Computed values

formula & space group & theory & result \\
\hline
Cs2Pt3Se4 & Fmmm & r2SCAN+rVV10 & conduction-band density of states effective mass 2.42 m_0; electron effective mass in the lightest direction 0.59 m_0; largest principal value of the conduction-band effective mass tensor 2.08 m_0; splitting between the lowest and next conduction bands at the conduction band minimum 0.52 eV; DOS effective mass m$_{d}$* for holes 0.93 m_0; smallest principal effective mass of holes 0.68 m_0 \\
BaAuP & No. 198 & r2SCAN+rVV10 & conduction-band density of states effective mass 1.96 m_0; electron effective mass in the lightest direction 0.52 m_0; largest principal value of the conduction-band effective mass tensor 0.52 m_0; splitting between the lowest and next conduction bands at the conduction band minimum 0.00 eV; DOS effective mass m$_{d}$* for holes 4.89 m_0; smallest principal effective mass of holes 0.90 m_0 \\
In2P2S6 & R3 & r2SCAN+rVV10 & conduction-band density of states effective mass 1.07 m_0; electron effective mass in the lightest direction 0.44 m_0; largest principal value of the conduction-band effective mass tensor 3.11 m_0; splitting between the lowest and next conduction bands at the conduction band minimum 1.59 eV; DOS effective mass m$_{d}$* for holes 4.10 m_0; smallest principal effective mass of holes 1.36 m_0 \\
LiBaBi & No. 194 & r2SCAN+rVV10 & conduction-band density of states effective mass 1.10 m_0; electron effective mass in the lightest direction 0.30 m_0; largest principal value of the conduction-band effective mass tensor 0.83 m_0; splitting between the lowest and next conduction bands at the conduction band minimum 0.50 eV; DOS effective mass m$_{d}$* for holes 0.48 m_0; smallest principal effective mass of holes 0.24 m_0 \\
Tl$_{2}$NiMnO$_{6}$ & No. 146 & r2SCAN+U & conduction-band density of states effective mass 0.21 m_0; smallest splitting between the lowest and next conduction bands near the conduction band minimum 1.42 eV; electron effective mass in the lightest direction 0.33 m_0; largest principal value of the conduction-band effective mass tensor 0.36 m_0; splitting between the lowest and next conduction bands at the conduction band minimum 1.59 eV; DOS effective mass m$_{d}$* for holes 2.69 m_0 \\
CaGa$_{2}$Se$_{2}$Br$_{2}$ & No. 156 & r2SCAN & conduction-band density of states effective mass 0.27 m_0; electron effective mass in the lightest direction 0.17 m_0; largest principal value of the conduction-band effective mass tensor 0.92 m_0; splitting between the lowest and next conduction bands at the conduction band minimum 1.09 eV; DOS effective mass m$_{d}$* for holes 3.61 m_0; smallest principal effective mass of holes 1.26 m_0 \\
InSb$_{2}$S$_{4}$Cl & No. 11 & r2SCAN+rVV10 & conduction-band density of states effective mass 0.78 m_0; electron effective mass in the lightest direction 0.25 m_0; largest principal value of the conduction-band effective mass tensor 10.07 m_0; splitting between the lowest and next conduction bands at the conduction band minimum 0.72 eV; DOS effective mass m$_{d}$* for holes 2.17 m_0; smallest principal effective mass of holes 1.15 m_0 \\
CuSe$_{2}$Cl & No. 14 & r2SCAN+rVV10 & conduction-band density of states effective mass 0.95 m_0; electron effective mass in the lightest direction 0.65 m_0; largest principal value of the conduction-band effective mass tensor 1.95 m_0; splitting between the lowest and next conduction bands at the conduction band minimum 0.50 eV; DOS effective mass m$_{d}$* for holes 3.28 m_0; smallest principal effective mass of holes 0.99 m_0 \\
RbLiSnO$_{2}$ & No. 12 & r2SCAN & conduction-band density of states effective mass 1.03 m_0; electron effective mass in the lightest direction 0.67 m_0; largest principal value of the conduction-band effective mass tensor 2.60 m_0; splitting between the lowest and next conduction bands at the conduction band minimum 1.71 eV; DOS effective mass m$_{d}$* for holes 3.76 m_0; smallest principal effective mass of holes 2.13 m_0 \\
β-trigermanium tetranitride & - & r2SCAN & conduction-band density of states effective mass 0.26 m_0; electron effective mass in the lightest direction 0.24 m_0; largest principal value of the conduction-band effective mass tensor 0.28 m_0; splitting between the lowest and next conduction bands at the conduction band minimum 1.40 eV; DOS effective mass m$_{d}$* for holes 5.79 m_0; smallest principal effective mass of holes 1.37 m_0 \\
ullmannite-type BiIrTe & - & r2SCAN & conduction-band density of states effective mass 1.12 m_0; lightest-direction m$_{e}$* (r2SCAN) 0.30 m_0; maximum eigenvalue of the r2SCAN electron effective mass tensor 0.30 m_0; splitting between the lowest and next conduction bands at the conduction band minimum 0.03 eV; DOS effective mass m$_{d}$* for holes 1.72 m_0; smallest principal effective mass of holes 0.30 m_0 \\
lead dibromide & No. 58 & r2SCAN & conduction-band density of states effective mass 0.91 m_0; electron effective mass in the lightest direction 0.32 m_0; largest principal value of the conduction-band effective mass tensor 0.69 m_0; splitting between the lowest and next conduction bands at the conduction band minimum 0.17 eV; DOS effective mass m$_{d}$* for holes 1.68 m_0; smallest principal effective mass of holes 0.87 m_0 \\